When a (103)-oriented tetragonal Bi₂ZnBa surface (I4/mmm) (outermost layer a half-occupied layer of Bi, subsurface Ba) is calculated with r2SCAN+rVV10, the direction-averaged surface stress (tensile positive) is 0.3 N/m. We ran r2SCAN+rVV10 with HSE06 band edges on N incorporated on the Se sublattice in triclinic Rb₂Sb₂Se₃S (P1) (under growth conditions most conducive to the defect, on the 1a site at (0.8, 0.63, 0.46)) (remark: further charges may be stable) and found that its defect formation energy at the valence band maximum (q = 0) is 2.85 eV and its defect formation energy at the valence band maximum (q = -1) is 3.73 eV. We ran r2SCAN+rVV10 with HSE06 band edges on Gd incorporated on the Ag sublattice in monoclinic ScAgBaSe₃ (P2₁/m) (in the growth environment that most promotes this defect) (remark: further charges may be stable) and found that its formation energy with the Fermi level at midgap is 3.05 eV. We ran r2SCAN with HSE06 band edges on wolframite indium tantalate (P2/c) and found that its p-type doping limit above the VBM is 2.03 eV and its n-type doping limit below the CBM is 0.60 eV.